gaseous Ir(hfac)(CO)⁺, doublet, cation of: carbonyl(hexafluoroacetylacetonato)iridium | ωB97X-D3(BJ) | shortest Ir-O distance (center to ligand): 1.945 Å | longest Ir-O distance (center to ligand): 1.985 Å | Ir-C distance (center to ligand): 1.937 Å | smallest C-Ir-O angle: 89 degrees | largest C-Ir-O angle: 177 degrees | O-Ir-O angle: 94 degrees
amorphous 1:3:6 indium-gallium-zinc oxide, O atom (bonded to 1 Ga and 2 Zn; 2.84 Å from the defect) at interstitial H (charge -1; as H on metal; nearest metals Zn at 1.6 Å, Ga at 2.4 Å, Zn at 2.8 Å, Zn at 2.9 Å and Zn at 3.0 Å) | DFT (r2SCAN) (remark: not checked against measurements; a learned potential made the glass; usually not the lowest form at this charge; without the cell's charged background, about 0.2 eV higher per unit of positive charge; with the core hole its sign may differ) | initial-state O 1s binding-energy shift (relative to its element's mean in the defect-free film): -0.33 eV | initial-state O 1s binding-energy shift (relative to the same atom without the defect): -0.07 eV
H<sub>3</sub>PO<sub>4</sub>-promoted Si–N hydrolysis of the silicon nitride model cluster SiF<sub>3</sub>-N(SiH<sub>3</sub>)<sub>2</sub> in water, 3 further explicit waters, etchant at 1 mol/L, associative path | ωB97M-V/C-PCM//B3LYP-D4 (remark: this method missed its lab check; a lower path may exist; ωB97M-V's Si-N barriers are far below those from measured etch rates) | Gibbs energy barrier at 25 °C (largest rise from the reactants or any minimum reached first): 45.3 kJ/mol | log10 of the Eyring rate per bond in s⁻¹ (25 °C, 1 mol/L of etchant): 4.8
asymmetric 27.8° grain boundary (2 -8 7)/(-10 4 1) (Σ13) in L12 Al3Lu | PBEsol + Landauer transport (remark: the same calculation in r2SCAN missed its lab check on pure metals' clean boundaries; a lower structure may exist) | specific resistance: 1.76 fΩ m² | mean electron reflection probability (incident from the (2 -8 7) grain): 51.1 % | mean electron reflection probability (incident from the (-10 4 1) grain): 51.7 % | Landauer conductance per area: 0.2917 ×10¹⁵ S/m²
wurtzite GaN (space group P6<sub>3</sub>mc, No. 186), hydrogen–indium complex (H<sub>i</sub>–In<sub>Ga</sub>), charge +1, Cs symmetry, local vibrational mode: the 6th highest of 6, mostly of atoms other than the defect's H, in a phonon gap | DFT (r2SCAN) | share of the mode's kinetic energy (on an N 1.03 Å from the defect's H): 0.80 | share of the mode's kinetic energy (on the defect's H): 0.06 | share of the mode's kinetic energy (on a nearby N): 0.02 | share of the mode's kinetic energy (on a nearby In): 0.02
Ga,Sc-codoped m-Hf<sub>0.5</sub>Zr<sub>0.5</sub>O<sub>2</sub> (P21/c), 3.12% Ga and 3.12% Sc per cation site, compensating V_O on 1.56% of O sites, stress-free, one quasi-random Hf15Zr15GaScO63 cell | DFT (LDA) (remark: not checked against measurements) | energy relative to the polar Pca21 phase: -42.1 meV per formula unit
third intermediate in the aqueous cleavage of the Si-O bond of SiF3-OSi(OH)3 (a cluster model of SiO2) by H2PO4⁻, 3 further explicit waters, etchant at 1 mol/L, associative path; at this point: adduct | ωB97M-V/SMD//B3LYP-D4 | Si-O Wiberg bond order (bond to the leaving group): 0.56 | intrinsic atomic orbital charge on the central Si: 1.93 e | intrinsic atomic orbital charge on the leaving O: -1.04 e
beta-Ga<sub>2</sub>O<sub>3</sub> (space group C2/m, No. 12), vacancy–nitrogen complex (Va<sub>O</sub>–N<sub>O</sub>), charge 0, spin 1/2, on the O site with 3 Ga at a mean 1.91 Å and the O site with 4 Ga at a mean 2.01 Å, about Cs symmetry, nucleus: O with 3 Ga at 1.84 to 1.94 Å, 3.48 Å from the atom with the most spin, mean of 2 alike | DD-PBE0 on HSE06 geometries (remark: this charge is never the stable one) | isotropic ¹⁷O hyperfine coupling a: -7.82 MHz | axial ¹⁷O hyperfine coupling b (A∥ = a + 2b): -1.41 MHz | quadrupole coupling eQVzz/h of ¹⁷O: 6.63 MHz | net spin on the atom (in its Voronoi cell): 0.012 electrons
adsorbate reaction BCl* + H* ⟶ HCl* + B* on the (0001) surface of ruthenium | r2SCAN+rVV10//rev-vdW-DF2 (remark: not checked against measurements) | reaction energy (each species adsorbed separately): 1.65 eV
gas-phase reaction Zr(OiPr)4 → Zr(OiPr)3 + OiPr | a collision-limit estimate on ωB97M-V//PBE0-D3(BJ) (remark: not checked against measurements) | log10 of an upper bound on the high-pressure rate constant in s⁻¹ (200 °C): -32.6 | log10 of an upper bound on the high-pressure rate constant in s⁻¹ (300 °C): -23.3 | log10 of an upper bound on the high-pressure rate constant in s⁻¹ (400 °C): -16.7
Cl⁻ coordination to aqueous [CoCl<sub>4</sub>(H<sub>2</sub>O)<sub>2</sub>]⁻ that releases H<sub>2</sub>O and forms [CoCl<sub>5</sub>(H<sub>2</sub>O)]²⁻ | r2SCAN-D4/SMD//B3LYP-D4 with 12 explicit outer waters (remark: the same calculation in ωB97M-V/SMD missed its lab check; the method's mean absolute error on like measurements is 1.9 log units; a closed shell was kept, though an open one is lower; a species may have a lower form) | log10 of the binding constant at 25 °C: -6.0
amorphous HfO<sub>2</sub> film surface with an areal OH density of 6.7/nm², SiH4 adsorbed, 1.19 nm² cell | rev-vdW-DF2//r2SCAN+rVV10 (remark: not checked against measurements; one patch of a glass that a learned potential made) | molecular adsorption energy (negative if bound): -0.32 eV
hydroxylated rutile SnO2(110), with 4.7 terminal OH and 4.7 bridging OH per nm², after replacing 4.7 OH per nm² by Cl, reaction OH(surface) + HCl(g) → Cl(surface) + H2O(g), 1.29 nm² cell | HSE06//r2SCAN+rVV10 (remark: not checked against measurements; sensitive to the slab's thickness) | mean reaction energy (from zero up to this coverage): -0.29 eV | mean reaction energy (from 2.3 per nm² up to this coverage): -0.23 eV
underdense amorphous InGaZnO<sub>4</sub> of density 4.75 g/cm³, O atom (bonded to 1 In, 2 Ga and 1 Zn at 1.83 to 2.35 Å), defect-free, quenched sample 7 | r2SCAN with semicore states (remark: such values missed their lab check; a learned potential made the glass) | quadrupole coupling C_Q of ¹⁷O: -3.78 MHz
gaseous InMe3(SMe2), name: (dimethyl sulfide)trimethylindium | binary-encounter-Bethe (BEB) theory on Hartree-Fock orbitals with an ωB97M-V threshold (remark: not checked against measurements) | total electron-impact ionization cross section at 10 eV: 0.604 Å² | total electron-impact ionization cross section at 12 eV: 1.66 Å² | total electron-impact ionization cross section at 15 eV: 3.80 Å² | total electron-impact ionization cross section at 20 eV: 8.86 Å² | total electron-impact ionization cross section at 30 eV: 16.0 Å² | total electron-impact ionization cross section at 50 eV: 21.8 Å²
amorphous In-Ga mixed oxide with a molar In-to-Ga ratio of 1:1, H on metal at interstitial H (charge -1) | HSE06 on r2SCAN geometries (remark: such values missed their lab check, which had only other elements; a learned potential made the glass; some sites include a lasting rearrangement of the glass; most sites probably have a lower form) | size of the quadrupole coupling C_Q of ²H (mean over 16 sites): 0.071 MHz | size of the quadrupole coupling C_Q of ²H (lowest of 16 sites): 0.042 MHz | size of the quadrupole coupling C_Q of ²H (highest of 16 sites): 0.108 MHz | scatter (1σ) of the size of the quadrupole coupling C_Q of ²H (over 16 sites): 0.020 MHz | size of the quadrupole coupling C_Q of ²H (mean over the 3 sites where it's bonded to 2 In): 0.059 MHz | size of the quadrupole coupling C_Q of ²H (mean over the 8 sites where it's bonded to 1 In and 1 Ga): 0.083 MHz
In<sub>2</sub>O<sub>3</sub> with an amorphous structure, In atom (bonded to 5 O and 1 H; to 5 O without the defect; 1.87 Å from the defect) at interstitial H (charge -1; as H on metal; nearest metals In at 1.9 Å, In at 1.9 Å, In at 2.7 Å, In at 2.7 Å and In at 3.4 Å) | DFT (r2SCAN) (remark: such values missed their lab check, which had only other elements; a learned potential made the glass; usually not the lowest form at this charge; includes a lasting rearrangement of the glass) | quadrupole coupling C_Q of ¹¹⁵In: 152 MHz | field-gradient asymmetry η: 0.45
Si<sub>0.5</sub>Ge<sub>0.5</sub>(100)-(2×1) with the dangling bond of every dimer atom saturated by one H, F atom (in F2Si; bonded to Si; one of 2 alike) of reacted SiF2 (inserted into a surface Ge-Si bond), coverage 0.82 per nm² | r2SCAN ΔSCF on r2SCAN+rVV10 geometries (remark: not checked against measurements; one random arrangement of the alloy; other products may be lower) | core-level F 1s binding-energy shift (relative to F bonded to Si in gaseous SiF2): -2.45 eV | initial-state part of the F 1s shift (relative to F bonded to Si in gaseous SiF2): -0.35 eV | final-state (screening) part of the F 1s shift (relative to F bonded to Si in gaseous SiF2): -2.10 eV
Y in place of Hf paired with a vacancy of O at the 180° domain wall on (010) in polar orthorhombic (Pca21) Hf0.5Zr0.5O2, with the tetragonal pattern reversed and the polar layers in register, which is locally Pbca, cations ordered in planes that alternate along c, charge +1, defect at (0, 0, 0) and (-0.25, -0.25, -0.25) of the non-polar parent's cell, 3-fold O site, one defect per 53 Å² of wall, wall moving with oxygen crossing the cation plane | r2SCAN+rVV10 (remark: not checked against measurements) | barrier for the same area of wall without the defect: 0.743 eV
initially bare TiN(100) after substitution of 5.6 N per nm², each by 2 O, reaction N(surface) + 2 H2O(g) → 2 O(surface) + NH3(g) + 1/2 H2(g), 0.71 nm² cell | r2SCAN+rVV10 (remark: not checked against measurements; a rebuilt layer, which a real surface needn't reach) | mean reaction energy (from zero up to this coverage): -2.20 eV | mean reaction energy (from 2.8 per nm² up to this coverage): -2.80 eV
Ge–H bond cleavage in GeH<sub>3</sub>-H by HF in aqueous solution, 3 further explicit waters, etchant at 1 mol/L, direct path with no adduct | DLPNO-CCSD(T)/CBS//B3LYP-D4 plus ωB97M-V/SMD solvation (remark: this method missed its lab check) | Gibbs energy of the reactant complex relative to the separated reactants (25 °C): 26.8 kJ/mol | Gibbs energy of the transition state relative to the separated reactants (Ge-F forms, Ge-H breaks and 4 H transfers, 25 °C): 161.9 kJ/mol | Gibbs energy of the product complex relative to the separated reactants (25 °C): 23.1 kJ/mol
gas-phase reaction In(NMe2)2(OiPr) → In(NMe2)2 + OiPr | a collision-limit estimate on CCSD(T)//PBE0-D3(BJ) (remark: not checked against measurements; the program warned about an electronic state) | log10 of an upper bound on the high-pressure rate constant in s⁻¹ (200 °C): -15.1 | log10 of an upper bound on the high-pressure rate constant in s⁻¹ (300 °C): -8.9 | log10 of an upper bound on the high-pressure rate constant in s⁻¹ (400 °C): -4.6
amorphous SiO2 with 4.1 OH per nm², Zr atom (bonded to 4 N, and to 2 O of the surface) of intact adsorbed Zr(NMe2)4, coverage 0.69 per nm² | PBEsol ΔSCF on r2SCAN+rVV10 geometries (remark: its lab check passed, but had no case like this; one small patch, and a learned potential made the glass; the surface is metastable, as it has a lower form; its calibration, in a metal, may not carry over; at best metastable, as a reacted form is lower; less sure for a transition metal in a compound) | core-level Zr 3d5/2 binding energy (from the vacuum level of the adsorbate-free surface, calibrated to one measured line): 185.41 eV
wurtzite ZnO (space group P63mc), S on O's site, neutral, 1e20 defects/cm³, 300 K, relaxation-time approximation | HSE06 (partly with r2SCAN force constants) + T-matrix and Boltzmann transport (remark: the same calculation in r2SCAN missed its lab check) | phonon frequency (below which 50% of the heat is carried): 1.9 THz | phonon mean free path (below which 50% of the heat is carried): 190 nm
bare W(110) surface, reaction Ru(tmm)(CO)3 → C7H5O3Ru* + H* (by C-H scission; Ru(tmm)(CO)3 = tricarbonyl(trimethylenemethane)ruthenium) at a full inhibitor layer of ethanol (bound by EtOH → C2H5O* + ½ H2; 6.7 per nm²), 1.48 nm² cell | r2SCAN+rVV10 (remark: not checked against measurements; the inhibitors move aside, over an unknown barrier) | reaction energy (from the separated reactants to the adsorbed products): 1.45 eV
Li5Sn2 (space group R-3m), r2SCAN structure | hybrid DFT (HSE06) | mean Fermi velocity: 9.99 ×10⁵ m/s
gaseous RhCp(CO)(PF3)⁻, doublet, anion of: carbonyl(cyclopentadienyl)(trifluorophosphine)rhodium | ωB97X-D3(BJ) | zero-point energy: 2.719 eV
clean amorphous Al<sub>2</sub>O<sub>3</sub> surface, O atom (in OH; bonded to H, and to Al of the surface; accepting an H bond from O) of reacted H2O (split into OH (on Al) and H (on O)), coverage 0.90 per nm² | r2SCAN+rVV10 (remark: one small patch, and a learned potential made the glass; other products may be lower) | bond length O-H: 0.96 Å | bond length O-Al (to the surface): 1.73 Å | hydrogen-bond length from H to its acceptor (accepted from O): 1.62 Å | height above the adsorbate-free surface's top heavy atom: 0.8 Å
Ir(CH<sub>2</sub>CHCH<sub>2</sub>)<sub>2</sub>(CH<sub>2</sub>CHCH) on Al/Ir-terminated IrAl(110) | RPBE//rev-vdW-DF2 (remark: the same calculation in rev-vdW-DF2 missed its lab check) | formation energy (against Ir(s), CH4(g) and H2(g)): 11.22 eV
gaseous CO2, 10 Pa in 100 Pa of N2 | unimolecular rate theory on ωB97M(2)//PBE0-D3(BJ) (remark: the same calculation in ωB97M-V missed its lab check on main-group rates; the fastest channel needs a change of spin, so may be far slower) | log10 of an upper bound on the total one-step unimolecular decomposition rate in s⁻¹ (100 °C): -63.1 | log10 of an upper bound on the total one-step unimolecular decomposition rate in s⁻¹ (200 °C): -47.6 | log10 of an upper bound on the total one-step unimolecular decomposition rate in s⁻¹ (300 °C): -37.5 | log10 of an upper bound on the total one-step unimolecular decomposition rate in s⁻¹ (400 °C): -30.4
the aqueous cleavage of the Si-O bond of Si(OH)F2-OH by OH⁻, 3 further explicit waters, etchant at 1 mol/L, associative path | ωB97M-V/C-PCM//B3LYP-D4 (remark: this method missed its lab check) | Gibbs energy barrier at 25 °C (largest rise from the reactants or any minimum reached first): 67.1 kJ/mol | log10 of the Eyring rate per bond in s⁻¹ (25 °C, 1 mol/L of etchant): 1.0
4H-SiC (space group P6<sub>3</sub>mc, No. 186), molybdenum substitutional on silicon, on the quasi-cubic site of Si, net spin 0 μB at charge +2 and 1 μB at charge +1 | HISS (remark: such values missed their lab check) | vertical emission energy if radiative (electron capture at charge +2): 2.72 eV | vertical photoionization energy (electron release from charge +1): 3.47 eV | vertical emission energy if radiative (hole capture at charge +1): 0.21 eV | vertical photoionization energy (hole release from charge +2): 0.96 eV